Simulation summary

Calculations on LaScSiH (I4/mmm, #139) with DFT (r2SCAN) yield a phonon-limited resistivity at 300 K of 50 μΩ cm.
With DFT (r2SCAN), we obtain for NH4GaBr4 (Pnma, #62) a density of 2.97 g/cm³ and a cohesive energy of 2.99 eV/atom.
Calculations on Pd5HgP (P4/mmm) with DFT (r2SCAN) yield a density of 11.57 g/cm³, an energy above competing phases of -32 meV/atom, a cohesive energy of 3.89 eV/atom and a states at Fermi level of 0.35 per eV per atom.
With an independent-particle absorption spectrum (r²SCAN+rVV10, shifted to HSE06's gap), we obtain for Ge2S3 (Cmcm, #63) a birefringence at 589 nm of 0.130, a refractive index at 589 nm of 2.58 and a calculated height of the onset of absorption above the band gap of 0.21 eV. Experimentally, Ge2S3 (amorphous) has a refractive index of 2.3.
With r²SCAN+rVV10, we obtain for Li2PtGa2 (R-3m, #166) a net magnetic moment of 0.0 μB/atom.
Calculations on Na5MgSnSb (P-6m2, #187) (start: HSE06) with GW (G₀W₀@HSE06) yield a calculated band gap of 0.8 eV.
Calculations on Ti4GaN2H (P3m1, #156) with DFT-PBEsol yield a net magnetic moment of 0.0 μB/atom.
With time-dependent LDA, we obtain for UIr2B2C (I4/mmm, #139) a main peak of electron energy loss by TDDFT of 31.9 eV.
Calculations on NbSeI (F-43m, #216) with optB86b-vdW yield a calculated band gap of 0.1 eV.
With hybrid DFT (HSE06), we obtain for TlBaScBr6 (P-1) a calculated band gap of 4.1 eV.
Calculations on (AsBr3)(BrCl)3 (R3, #146) with rev-vdW-DF2 yield a density of 3.46 g/cm³ and an energy above competing phases of 129 meV/atom.
Calculations on Ti4N3 (Pm-3m, #221) with DFT (r2SCAN) yield a formation energy of -1.7 eV/atom.